First-principles data

| Formula | Space group | Functional | Calculated band gap [eV] |
|---|---|---|---|
| Rb3Tl4Cl8 | C2/m | HSE06 hybrid DFT | 0.95 |
| monoclinic In<sub>3</sub>YSe<sub>6</sub> | P2<sub>1</sub>/m | HSE06 hybrid DFT | 1.00 |
| Ca2EuBi2 | P-3m1 | HSE06 hybrid DFT | 1.28 |
| triclinic FeW<sub>3</sub>P<sub>6</sub>O<sub>24</sub> | P1 | HSE06 hybrid DFT | 1.46 |
| C16H13BrOS | Cc | HSE06 hybrid DFT | 2.50 |
| C12H16O2 | P21/c | r²SCAN+rVV10 | 3.75 |
| Na2Ca(CO3)2 | R-3 | HSE06 hybrid DFT | 6.63 |
| tetragonal Ni<sub>2</sub>CoV | P4/mmm | r2SCAN meta-GGA | 0.00 |
| orthorhombic Na<sub>5</sub>KP<sub>2</sub> | Immm | HSE06 hybrid DFT | 0.50 |
| SrBiO3 | R3 | GW (G₀W₀@r²SCAN) | 3.35 |
| CaAgO2 | C2/m | r2SCAN meta-GGA | 0.00 |
| Cd4BeS5 | I-4 | HSE06 hybrid DFT | 2.60 |
| orthorhombic Mo<sub>2</sub>O<sub>3</sub>F | Cmcm | HSE06 hybrid DFT | 0.00 |
| orthorhombic PdY<sub>6</sub>S<sub>4</sub> | Cmcm | HSE06 hybrid DFT | 0.00 |
| InVSbF6 | P3 | HSE06 hybrid DFT | 2.69 |
| monoclinic BiNaSiS<sub>4</sub> | P2<sub>1</sub>/c | r2SCAN meta-GGA | 2.40 |
| Ca2Pt2Ga | Immm | r2SCAN meta-GGA | 0.00 |
| trigonal CrSrKF<sub>6</sub> | P-31c | HSE06 hybrid DFT | 6.02 |
| monoclinic In<sub>3</sub>Y<sub>2</sub>CeTe<sub>6</sub> | C2/m | HSE06 hybrid DFT | 0.33 |
| triclinic AuFe<sub>2</sub>TlCl<sub>8</sub> | P-1 | HSE06 hybrid DFT | 2.86 |
| rhombohedral Ag<sub>3</sub>SrSe<sub>3</sub> | R-3 | HSE06 hybrid DFT | 0.00 |
| CaSnAs | P4/nmm | r²SCAN+rVV10 | 0.00 |
| monoclinic TiCuKSeS<sub>2</sub> | P2<sub>1</sub>/m | HSE06 hybrid DFT | 0.53 |
| orthorhombic Pt<sub>5</sub>Pd | Cmmm | HSE06 hybrid DFT | 0.00 |